{"formula": "LaTi3Si4", "sg": "Pm, monoclinic", "xc": "r2SCAN", "shortest Si nearest-neighbour distance [Å]": 2.413, "maximum distance from Si to its first-shell neighbors [Å]": 3.273}
{"formula": "CoNiSi4", "sg": "C2/m", "xc": "PBE", "shortest Si nearest-neighbour distance [Å]": 2.298, "maximum distance from Si to its first-shell neighbors [Å]": 2.730}
{"formula": "GeSiP2", "sg": "Cm", "xc": "PBEsol", "shortest Si nearest-neighbour distance [Å]": 2.313, "maximum distance from Si to its first-shell neighbors [Å]": 2.434}
{"formula": "Ni4SiGe3", "sg": "Cm, monoclinic", "xc": "PBEsol", "shortest Si nearest-neighbour distance [Å]": 2.322, "maximum distance from Si to its first-shell neighbors [Å]": 2.374}
{"formula": "ThTc2Si2", "sg": "I4/mmm", "xc": "r2SCAN", "remark": "doubtful: the k-mesh, or the interpolation on it, may be too coarse", "shortest Si nearest-neighbour distance [Å]": 2.419, "maximum distance from Si to its first-shell neighbors [Å]": 2.600}
{"formula": "Sn5Si3", "sg": "Cm, monoclinic", "xc": "r2SCAN", "shortest Si nearest-neighbour distance [Å]": 2.586, "maximum distance from Si to its first-shell neighbors [Å]": 2.668}
{"formula": "Pt2GeSi", "sg": "P21/m", "xc": "PBEsol", "shortest Si nearest-neighbour distance [Å]": 2.411, "maximum distance from Si to its first-shell neighbors [Å]": 2.938}
{"formula": "Ti4PtNi3Si4", "sg": "Pm, monoclinic", "xc": "r2SCAN", "shortest Si nearest-neighbour distance [Å]": 2.263, "maximum distance from Si to its first-shell neighbors [Å]": 2.687}